Cd₂Sn₂AsP₃ (C2, No. 5), 600 K
functional: r²SCAN+rVV10
cubic anharmonicity of the forces at classical thermal amplitudes as a percentage of the harmonic term: 26
percent 4-phonon contribution to τ⁻¹ of heat-carrying phonons: 28
percent of lattice heat conduction due to interband phonon tunneling: 2

SiPN₃ (P2₁, No. 4)
functional: DFT (r2SCAN)
minimum P–N interatomic distance: 1.53 Å
minimum Si–N interatomic distance: 1.64 Å

Mg3CdO4 (Pmn21)
functional: DFT (r2SCAN)
∂P_a/∂T at constant strain at 300 K: 2.0 MPa/K
temperature derivative of thermal pressure in the b direction at 300 K: 1.9 MPa/K
thermal pressure slope ∂P_th/∂T along c at 300 K: 1.4 MPa/K

Cr3Si-type Mo₃Sn
functional: PBEsol with spin–orbit coupling
plasma frequency ω_p: 5.2 eV
⟨v_F²⟩^(1/2): 0.53 ×10⁶ m/s
density of states at the Fermi level for both spins: 0.58 per eV per atom
λ: 0.44
transport EPC parameter: 0.43
phonon energy at which the cumulative transport electron-phonon coupling reaches half its total: 22 meV